[r²SCAN] rhodochrosite (manganous carbonate) (R-3c), neutral interstitial O (O_i), 40-atom simulation cell, with respect to the elemental phases: defect formation energy = 2.62 eV
[SevenNet-0 (machine-learned potential)] CuInSSe (Pmm2), neutral Se vacancy, 32-atom cell, from the pure elements: defect formation energy = 1.72 eV
[SevenNet-l3i5 (machine-learned potential)] MoGeSi (Pmn21), neutral Ge vacancy (VGe) (10-fold site), 24-atom simulation cell, with respect to the elemental phases: defect formation energy = 1.91 eV
[GGA-PBEsol] NbPt2Si3 (Pmc21), neutral Si vacancy (VSi) (next to 4 Nb and 2 Pt), 24-atom simulation cell, with respect to the elemental phases: defect formation energy = 3.11 eV
[PET-OMat-S (machine-learned potential)] PbSn4Te5 (I4/mmm), neutral Sn vacancy (VSn) (site 2 of 2), 30-atom simulation cell, with respect to the elemental phases: defect formation energy = 0.87 eV
[GGA-PBEsol] VSnO4 (Cmmm), neutral Sn vacancy (Vac_Sn), 24-atom simulation cell, with respect to the elemental phases: defect formation energy = 3.27 eV
[MACE-MPA-0 (machine-learned potential)] Pt3Se4S2 (R3), neutral S vacancy (site 2 of 2), 36-atom cell, from the pure elements (remark: doubtful: it includes the strain energy of another functional's geometry): defect formation energy = 1.10 eV
[PET-OMat-S (machine-learned potential)] MgZn5Se3Te3 (P3m1), neutral interstitial Se (Se_i), 36-atom simulation cell, with respect to the elemental phases: defect formation energy = 0.91 eV
[PET-MAD-S 1.6 (machine-learned potential)] Si2Ge5C (P3m1), neutral C vacancy (VC), 32-atom simulation cell, with respect to the elemental phases: defect formation energy = -0.35 eV
[GGA-PBEsol] AlB2-type niobium diboride, neutral N interstitial (N_i), 24-atom supercell, Nb-rich conditions: defect formation energy = 4.37 eV
[GGA-PBE] K4SnTe4 (P-43m), neutral Te vacancy (VTe), 36-atom simulation cell, with respect to the elemental phases (remark: doubtful: it includes the strain energy of another functional's geometry): defect formation energy = 0.70 eV
[GGA-PBEsol] Ti3Al5 (Pmmm), neutral Al vacancy (VAl) (site 2 of 4), 32-atom supercell, Al-rich conditions: defect formation energy = 1.98 eV
[MACE-MPA-0 (machine-learned potential)] Mg2PCl (P3m1), neutral Cl vacancy (VCl), 36-atom simulation cell, with respect to the elemental phases: defect formation energy = 3.84 eV
[SevenNet-l3i5 (machine-learned potential)] boron antimonide (BSb) (F-43m), neutral Sb vacancy (VSb), 32-atom supercell, B-rich conditions: defect formation energy = 4.89 eV
[r²SCAN] YLuCl6 (P-6), neutral O interstitial (O_i), 24-atom simulation cell, with respect to the elemental phases: defect formation energy = 0.45 eV
[GGA-PBEsol] Cd3HgS3Se (P3m1), neutral Cd vacancy (VCd) (site 1 of 3), 32-atom simulation cell, with respect to the elemental phases (remark: doubtful): defect formation energy = 3.69 eV
[rev-vdW-DF2] WMoCuAl5 (Cmmm), neutral Mo on the W site (MoW), biaxially strained by +1.5% in the (110) plane (ordered-cell indices), supercell of 32 atoms, chemical potentials of the pure elements (remark: doubtful: it includes the strain energy of another functional's geometry): defect formation energy = -0.56 eV
[DFT-LDA] PdNiSi2 (Pmc21), neutral O interstitial (O_i), 32-atom simulation cell, with respect to the elemental phases (remark: doubtful: it includes the strain energy of another functional's geometry): defect formation energy = -1.09 eV
[GGA-PBEsol] ordered Ge0.875Si0.125 (Pmm2), neutral Ge vacancy (VGe) (site 1 of 5), biaxial ε_∥ = +3% in (100) ({110} in cubic indices), 32 atoms/cell, Si-rich chemical potentials: defect formation energy = 2.92 eV
[PBEsol+D3(BJ)] CaMgSi (Pnma), neutral Mg-on-Si antisite, 24-atom cell, from the pure elements (remark: doubtful: it includes the strain energy of another functional's geometry): defect formation energy = 2.19 eV
[PBE+D4] ordered In0.25Ga0.75S (P3m1), neutral Ga vacancy (VGa) (site 2 of 3), 32-atom simulation cell, with respect to the elemental phases (remark: doubtful: it includes the strain energy of another functional's geometry): defect formation energy = 3.48 eV
[revPBE] beta-YPS (C2/m), neutral Si vacancy (VSi), 33-atom simulation cell, with respect to the elemental phases (remark: doubtful: it includes the strain energy of another functional's geometry): defect formation energy = 14.34 eV
[SevenNet-0 (machine-learned potential)] K2PtCl6-type Rb2WCl6, neutral interstitial W (W_i), 36-atom simulation cell, with respect to the elemental phases: defect formation energy = 4.10 eV
[r²SCAN] Ti6InAlC2 (P4/mmm), neutral Ti vacancy (VTi) (site 2 of 3), 30-atom simulation cell, with respect to the elemental phases (remark: doubtful: it includes the strain energy of another functional's geometry): defect formation energy = 2.83 eV
[PET-OMat-S (machine-learned potential)] Ge7Si5 (P3m1), neutral Ge vacancy (VGe) (site 2 of 7), 48-atom supercell, Ge-rich conditions: defect formation energy = 3.17 eV
[PET-OMat-S (machine-learned potential)] stishovite (silicon(IV) oxide) (P42/mnm), neutral O vacancy (VO), 24-atom supercell, Si-rich conditions: defect formation energy = 2.45 eV
[DFT-LDA] B4AlNSb4 (Cm), neutral Al on the B site (AlB) (site 3 of 4), 30-atom simulation cell, with respect to the elemental phases (remark: doubtful: it includes the strain energy of another functional's geometry): defect formation energy = 0.76 eV
[PBE+D3(BJ)] WMo3S5Se3 (Cm), neutral Se vacancy (VSe) (site 2 of 3), 24-atom simulation cell, with respect to the elemental phases: defect formation energy = 2.86 eV
[DFT-LDA] InAlPAs (P3m1), neutral As vacancy (site 3 of 3), 36-atom cell, from the pure elements (remark: doubtful: it includes the strain energy of another functional's geometry): defect formation energy = 4.14 eV
[GGA-PBEsol] YScTa2O8 (P2), neutral Y on the Ta site (YTa) (site 2 of 2), 24-atom simulation cell, with respect to the elemental phases: defect formation energy = 4.33 eV
[GGA-PBE] ordered Si0.5Ge0.5 (P3m1), neutral interstitial Si (Si_i), 36-atom supercell, Si-rich conditions (remark: doubtful): defect formation energy = 2.81 eV
[PBEsol+D3(BJ)] ordered In0.5Ga0.5S (R3m), neutral O interstitial (O_i), 28-atom simulation cell, with respect to the elemental phases (remark: doubtful: it includes the strain energy of another functional's geometry): defect formation energy = -0.86 eV